Within r²SCAN molecular dynamics, the recoil ejection of N from the surface of bare cubic TaN(100) (kick 25° from the outward normal at a random open azimuth to the N atom, which has 5 N-Ta bonds to the surface and is outermost, 0.77 nm² cell at 0 K, one trajectory after a recoil of 10.02 eV) is found to have a magnetic moment within the N's atomic spheres (at 73.92 fs) of 1.82 μB.